According to PBEsol on HSE06 geometries, Ag on Hf's site in monoclinic HfO2 (P21/c) (charge 0, spin 1/2, about C1 symmetry, nucleus: Hf with 7 O at 2.04 to 2.25 Å, 3.48 Å from the atom with the most spin) (remark: the isotropic part lacks core polarization) has an isotropic hyperfine coupling constant of ¹⁷⁷Hf of -6.81 MHz and a ¹⁷⁷Hf anisotropic hyperfine parameter b (A∥ = a + 2b) of 0.37 MHz.